r2SCAN meta-GGA predicts that an H atom (neighbours Zn at 1.70 Å (which has 4 O); nearest O at 2.25 and 2.33 Å) with the most spin in its sphere at interstitial H (charge 0; as H on metal; nearest metals Zn at 1.7 Å, In at 2.5 Å, In at 2.7 Å, Zn at 2.9 Å and In at 3.1 Å) in amorphous multicomponent oxide with In, Ga and Zn cations in a mole ratio of 4:1:1 (remark: a learned potential made the glass; the structure isn't a minimum in HSE06; this form is never the stable one in HSE06) has a s-orbital spin population in the atom's PAW sphere of 0.235 electrons.
LAK on r2SCAN geometries predicts that an O atom (neighbours Ga at 1.82 Å (which has 3 O), Ga at 1.86 Å (5 O), In at 2.11 Å (6 O); 3.04 Å from the defect) at an O vacancy (charge +1; the missing O was bonded to 1 Ga and 2 Zn; nearest metals Ga at 1.8 Å, Zn at 2.0 Å, Zn at 2.3 Å, Ga at 3.2 Å and Ga at 3.5 Å) in amorphous In-Ga-Zn oxide (In:Ga:Zn = 1:4:1) (remark: a learned potential made the glass; this form is never the stable one in HSE06) has a s-orbital spin population in the atom's PAW sphere of 0.005 electrons and a p contribution to the atom's net spin in its projector augmented-wave (PAW) sphere of 0.033 electrons.
HSE06 on r2SCAN geometries predicts that a Ga atom (neighbours O at 1.85, 1.86, 1.86 and 1.94 Å; nearest metal Ga at 3.03 Å; 6.12 Å from the defect) at an O vacancy holding one H (charge 0; as H on metal; the missing O was bonded to 2 Ga and 1 Zn; nearest metals Ga at 1.7 Å, Ga at 1.8 Å, Zn at 3.1 Å, Zn at 3.4 Å and In at 3.8 Å) in low-density non-crystalline InGaZnO<sub>4</sub> (mass density 5.24 g/cm³) (remark: a learned potential made the glass; this form is never the stable one in HSE06) has a s-orbital spin population in the atom's PAW sphere of 0.002 electrons, a p contribution to the atom's net spin in its projector augmented-wave (PAW) sphere of 0.003 electrons and a local d spin magnetization in the PAW sphere of 0.001 electrons.
LAK on r2SCAN geometries gives an O atom (neighbours In at 2.10 Å (which has 5 O), In at 2.12 Å (5 O), In at 2.24 Å (6 O), In at 2.49 Å (5 O); 2.94 Å from the defect) at an O vacancy (charge +1; the missing O was bonded to 3 In; nearest metals In at 2.1 Å, In at 2.4 Å, In at 3.2 Å, In at 3.3 Å and Ga at 3.5 Å) in amorphous multicomponent oxide with In, Ga and Zn cations in a mole ratio of 3:2:1 (remark: a learned potential made the glass; it may ionize in a larger cell; this form is never the stable one in HSE06) a s-orbital spin population in the atom's PAW sphere of 0.009 electrons and a p contribution to the atom's net spin in its projector augmented-wave (PAW) sphere of 0.025 electrons.
LAK on r2SCAN geometries gives an In atom (neighbours O at 2.06, 2.15, 2.18 and 2.24 Å; nearest metal Ga at 3.04 Å; 3.74 Å from the defect) with the most spin in its sphere at an O vacancy holding one H (charge 0; as H on metal; the missing O was bonded to 3 Ga; nearest metals Ga at 1.8 Å, Ga at 2.1 Å, Ga at 2.3 Å, Ga at 3.2 Å and Ga at 3.3 Å) in amorphous In-Ga oxide (In:Ga = 1:5) (remark: a learned potential made the glass; it may ionize in a larger cell; this form is never the stable one in HSE06) a s-orbital spin population in the atom's PAW sphere of 0.092 electrons, a p contribution to the atom's net spin in its projector augmented-wave (PAW) sphere of 0.056 electrons and a local d spin magnetization in the PAW sphere of 0.011 electrons.
HSE06 on r2SCAN geometries gives an In atom (neighbours O at 2.03, 2.07 and 2.08 Å; nearest metal Ga at 2.93 Å; 1.49 Å from the defect) with the most spin in its sphere at an O vacancy (charge +1; the missing O was bonded to 1 In and 2 Ga; nearest metals In at 1.5 Å, Ga at 1.8 Å, Ga at 3.5 Å, Ga at 3.5 Å and In at 3.5 Å) in amorphous In-Ga-O with In:Ga = 1:1 (remark: a learned potential made the glass; this form is never the stable one in HSE06) a s-orbital spin population in the atom's PAW sphere of 0.089 electrons, a p contribution to the atom's net spin in its projector augmented-wave (PAW) sphere of 0.091 electrons and a local d spin magnetization in the PAW sphere of 0.013 electrons.
r2SCAN meta-GGA gives an O atom (neighbours Ga at 1.87 Å (which has 4 O), In at 2.09 Å (4 O), In at 2.14 Å (5 O); 2.57 Å from the defect) at an O vacancy holding one H (charge 0; as H on metal; the missing O was bonded to 2 In, 1 Ga and 1 Zn; nearest metals In at 1.9 Å, In at 2.0 Å, In at 2.6 Å, In at 2.8 Å and Ga at 3.4 Å) in amorphous multicomponent oxide with In, Ga and Zn cations in a mole ratio of 2:3:1 (remark: a learned potential made the glass; this form is never the stable one in HSE06) a s-orbital spin population in the atom's PAW sphere of 0.007 electrons and a p contribution to the atom's net spin in its projector augmented-wave (PAW) sphere of 0.072 electrons.
LAK on r2SCAN geometries predicts that a Zn atom (neighbours O at 1.98, 2.04, 2.09 and 2.35 Å; nearest metal Zn at 2.76 Å; 1.94 Å from the defect) at an O vacancy (charge +1; the missing O was bonded to 1 In and 3 Zn; nearest metals Zn at 1.9 Å, Zn at 1.9 Å, Zn at 2.5 Å, In at 2.6 Å and In at 3.3 Å) in amorphous In-Zn oxide (In:Zn = 1:3) (remark: a learned potential made the glass; it may ionize in a larger cell; this form is never the stable one in HSE06) has a s-orbital spin population in the atom's PAW sphere of 0.045 electrons, a p contribution to the atom's net spin in its projector augmented-wave (PAW) sphere of 0.032 electrons and a local d spin magnetization in the PAW sphere of 0.002 electrons.